CaAl2Se4 in I422; PET-OMat-S+D3(BJ) (machine-learned potential); heat of formation: -1.18 eV/atom
Zn4Mg2S2Te3Se in C2; DFT (LDA); volume: 25.0 Å3/atom
Bi3Y3La3Te2Se in Cm; vdW-DF-cx; average DOS within approximately ±0.4 eV of the Fermi level: 0.467 states/eV per atom
InCu6Li in P-6m2; DFT-r2SCAN; average DOS within approximately ±0.2 eV of the Fermi level: 0.218 states/eV per atom
CuCrSe4 in P2/m; DFT-PBEsol; bulk modulus K: 46 GPa
La4O4TeS in Cmmm; DFT (LDA); heat of formation: -3.31 eV/atom
CrYSi in P4/nmm; DFT-HSE06 (remark: not the ground state; doubtful); volume: 17.8 Å3/atom
ordered Mg2Ta0.5Nb0.5N3 in C2; DFT-r2SCAN; calculated minimum vertical band gap: 1.714 eV
InCsO2 in R-3m; DFT-PBEsol (remark: without LO-TO splitting); highest optical phonon frequency at Γ: 447 1/cm
Mg2Cd2ZnSe5 in Imm2; DFT-PBEsol; aggregate shear-wave velocity V_S: 1.903 km/s; Debye temperature derived from elastic moduli: 214.8 K
Pt5IrNb2 in I4/mmm, -3% uniaxial deformation along [100], cell otherwise fixed; DFT (LDA); average DOS within approximately ±0.2 eV of the Fermi level: 0.950 states/eV per atom
ordered NbAs0.5P0.5 in Pmc21; DFT-HSE06; heat of formation: -0.89 eV/atom
AlZn2Sc3 in P-3m1; DFT-HSE06; volume: 19.0 Å3/atom
InPOTeSe2 in P1; DFT-PBEsol; volume: 26.1 Å3/atom
In2PbS2Te2 in R3m; DFT-HSE06; average DOS within approximately ±0.2 eV of the Fermi level: 0.272 states/eV per atom
Ga2InPSb2 in Cm; DFT-r2SCAN; calculated density: 5.307 g/cm3; mean distance to the closest neighbouring atom: 2.508 angstrom; lattice parameter a: 14.16 angstrom; b: 4.256 angstrom; length of lattice vector c: 6.050 angstrom; β angle of the conventional unit cell: 114.9 degrees